DFT results

Task: estimate the r2SCAN result for Ag₃Zn₂Ga (space group Cmcm).
Answer: nearest neighbours (Zn–Zn) 2.51 Å, nearest neighbours (Ag–Zn) 2.71 Å, nearest neighbours (Zn–Ga) 2.75 Å and nearest neighbours (Ag–Ga) 2.77 Å

Task: estimate the r2SCAN+rVV10 shifted to the HSE06 gap result for Na₂MgPuCl₈ (space group P2/m).
Answer: refractive index at 589 nm (at 30° from a) 1.85, refractive index at 589 nm (at 33° from c) 1.94 and refractive index at 589 nm (along b) 1.95

Task: estimate the r2SCAN+rVV10 shifted to the HSE06 gap result for Cs₂MnTe₂ (space group Ibam).
Answer: refractive index at long wavelengths 2.13, electronic permittivity 4.52, refractive index at 589 nm 2.26, birefringence at long wavelengths 0.119, birefringence at 589 nm 0.164 and Abbe number 10

Task: estimate the r2SCAN+rVV10 result for SrAg₅Te₄ (space group Immm).
Answer: interband ε2 (3 eV) 5.0 and interband ε2 (5 eV) 9.5

Task: estimate the r2SCAN+rVV10 result for Ba₃In₂P₄ (space group C2/c).
Answer: electrons per atom (filled shells, Ba 5p) 6.0, band centre from the valence band top (filled shells, Ba 5p) -13.16 eV, electrons per atom (filled shells, In 5s) 1.0, band centre from the valence band top (filled shells, In 5s) -6.11 eV, electrons per atom (filled shells, In 5p) 1.9 and electrons per atom (filled shells, P 3p) 4.4

Task: estimate the r2SCAN result for MoBe₁₂ (space group I4/mmm).
Answer: mean Bader charge (Mo) -0.52 e and mean Bader charge (Be) 1.08 e

Q: What does r2SCAN+rVV10 give for Cs4NpBr7 (space group C2/m)?
A: The mean electron effective mass is 9.80 electron masses.

Task: estimate the r2SCAN result for SrLaAu₁₀ (space group Pmmm).
Answer: electrons per atom (filled shells, La 5d) 2.1, band centre from the Fermi level (filled shells, La 5d) -3.29 eV, electrons per atom (filled shells, La 4f) 0.2, band centre from the Fermi level (filled shells, La 4f) -2.83 eV, electrons per atom (filled shells, Au 5d) 9.7 and band centre from the Fermi level (filled shells, Au 5d) -4.70 eV